Crystal; Space group; System; Theory; Remark; Electron band mass [m₀]
KTlI2; P-3m1, #164; -; LDA; -; 0.32
Hf2GeSiO8; Pmmm; -; PBE; -; 0.31
BaSrZr2O6; Pmm2, #25; -; PBE; -; 0.50
In3AlP3As; Aem2, #39; +1% uniaxial strain parallel to [010]; PBEsol; -; 0.07
NaLiTaVO6; R3, #146; -; PBE; -; 2.42
Ge3Si5; Cm, #8; +3% strain along [100], no Poisson relaxation; PBE; -; 0.25
Pb2SnHfS6; Amm2, #38; with the lattice vectors of Pb2SnTiS6; r2SCAN; -; 0.88
GaAl2B3N6; Cm, #8; +1.5% uniaxial strain parallel to [010]; PBE+D3(BJ); -; 0.59
AlSbO4; P3121; -; PBEsol; -; 0.47
BaPbSn2O6; Pm, #6; with the lattice vectors of BaPbTi2O6; PBEsol; -; 0.28
Sn2SSe; Amm2, #38; with the lattice vectors of Pb2SSe; r2SCAN+rVV10; doubtful; 0.17
CrF2; P21/c, #14; +2.25% uniaxial strain parallel to [100]; PBEsol+U; doubtful; 2.69